PbGeO<sub>3</sub> (lead metagermanate) (P-31c) by r²SCAN+rVV10 → density 7.25 g/cm³, energy above competing phases -16 meV/atom, cohesive energy 4.83 eV/atom; vs measured: PbGeO3 (phase not stated): density = 6.54 g/cm³ (single crystal)
La3Cu3Bi4 (I-43d) by r²SCAN → net moment 0.0 μB/atom
Fe<sub>4</sub>KO<sub>7</sub> (P312) by r²SCAN+U → largest atomic moment 3.81 μB, magnetisation 0.00 T, size of the spin polarisation at Fermi level 0.0 %, lead of parallel spins over the best other order -261 meV per magnetic atom
Hf<sub>3</sub>Lu<sub>2</sub>La<sub>2</sub>O<sub>12</sub> (P-1) by PBE → computed least direct gap 4.31 eV
AgZrSc<sub>2</sub> (P4/mmm) by the RPA on formation and cohesion (on PBEsol's orbitals) → cohesive energy by the RPA 4.13 eV per atom
V<sub>3</sub>Zr<sub>2</sub>F<sub>15</sub> (P2/m) by r²SCAN+U → density 3.01 g/cm³, energy above competing phases 65 meV/atom
Li2FeMoO6 (R3) by r²SCAN → energy of formation -1.9 eV/atom
ZrLa<sub>2</sub>O<sub>2</sub>N<sub>2</sub> (I4/mmm) by r²SCAN → net moment 0.0 μB/atom
Tc<sub>2</sub>MoN<sub>2</sub> (R3m) by r²SCAN → energy of formation -0.3 eV/atom
CdAuZr (P-62m) by r²SCAN → shear modulus 52 GPa, Young's modulus 137 GPa
NiAs-type TiAs (P63/mmc) by r²SCAN+rVV10 → net moment 0.0 μB/atom
PTeO3F3 (Cc) by DD-r²SCANH with spin-orbit coupling → computed band gap 8.2 eV
AlCuNa<sub>2</sub>P<sub>2</sub> (P-4m2) by HSE06 → computed least direct gap 1.55 eV
Pt<sub>3</sub>MgS<sub>4</sub> (Pm-3n), treated as non-magnetic by r²SCAN → energy of formation -0.7 eV/atom
CdSrSb<sub>2</sub> (Imm2) by r²SCAN+rVV10 → density 6.24 g/cm³, cohesive energy 2.92 eV/atom, states at Fermi level 0.045 per eV per atom
NiMnTe<sub>2</sub>O<sub>6</sub> (P2<sub>1</sub>/c) by r²SCAN+U → largest altermagnetic splitting 0.18 eV, mean altermagnetic splitting 0.045 eV, lead of the best altermagnetic order over the best other 3.7 meV per magnetic atom
PtMnNa<sub>4</sub>S<sub>4</sub> (Ibam) by r²SCAN → volume 22 Å³/atom
Y2MnCo3 (C2/c) by r²SCAN → energy of formation -0.1 eV/atom
Na<sub>4</sub>K<sub>2</sub>O<sub>3</sub> (P-3m1) by r²SCAN+rVV10 → density 2.43 g/cm³, cohesive energy 2.91 eV/atom
Mn3Si2O5(OH)4 (P31m) by PBE → density 3.13 g/cm³, energy above competing phases 64 meV/atom, cohesive energy 4.91 eV/atom
OsOF<sub>3</sub> (I4/m) by r²SCAN+rVV10 → energy of formation -1.7 eV/atom
Zn<sub>2</sub>Ni (P4/mmm) by r²SCAN → density 7.20 g/cm³, cohesive energy 2.72 eV/atom, states at Fermi level 0.33 per eV per atom
K2SiTe3 (Cmc21) by r²SCAN → net moment 0.0 μB/atom
AlAsO<sub>4</sub> (aluminum orthoarsenate) (Pbcn) by r²SCAN → energy of formation -2.0 eV/atom; vs measured: AlAsO4 (P3121): formation enthalpy = -1431.1 kJ/mol (298.15 K)